Calculated properties

CaAu4In2Sn in R-3m by DFT-PBEsol → density of states within about 0.2 eV of the Fermi level 0.361 states/eV per atom
RhPtNiGa in F-43m, +0.75% biaxial strain in the (110) plane by DFT-r2SCAN → mean in-plane stress, positive in tension 1.739 GPa
MnAlSi in Pnma by MACE-MPA-0 (machine-learned potential) → bulk modulus 164 GPa
Ge3SbO4F3 in P1 by DFT-HSE06 → calculated band gap 3.25 eV
Ni3PdPt4Pb4 in I4mm, -1.5% isotropic strain within the (100) plane by BLYP → density of states within about 0.4 eV of the Fermi level 0.764 states/eV per atom
YAgSSe in P2_1, at a pressure of 8 GPa by optB88-vdW → hole mass (harmonic mean over directions) 0.472 m_e
Zn2Ga3AlO8 in R-3m, +1.8% shear strain between [1-100] and [0001] by DFT-r2SCAN (remark: doubtful) → hole mass (harmonic mean over directions) 1.804 m_e
Nb3WAl2C2 in P3m1 by DFT-r2SCAN → bulk modulus 194 GPa